Computed values

formula & system & theory & remark & lattice contribution to the thermal conductivity at room temperature with 1 × 10¹⁷ defects per cm³ [W/(m K)] & k$_{L}$ (300 K, defect conc. 1e18 cm⁻³) [W/(m K)] & κ$_{lat}$(300 K) at a defect concentration of 1×10¹⁹ cm⁻³ [W/(m K)] & phonon thermal conductivity at room temperature and a defect density of 1 × 10²⁰ cm⁻³ [W/(m K)] \\
\hline
zinc-blende silicon carbide & In on the C site, charge +2, 3 unpaired electrons, no free-carrier scattering & PBEsol (partly with r2SCAN force constants) + T-matrix and Boltzmann transport & the same calculation in r2SCAN missed its lab check on dopants that give free carriers; the defect's scattering is probably a little low; leaves out scattering by the defect's spin or reorientation; may not be converged in the phonon mesh; from a small supercell, whose images affect the defect strongly & 481 & 465 & 376 & 168 \\